Simulation summary

We ran r²SCAN+rVV10 on ZnSbO2Cl (P21/m) and found that its bulk modulus B is 52 GPa. We ran G0W0 with spin-orbit coupling on Sn2SeS (Pmc21) and found that its calculated band gap is 1.1 eV.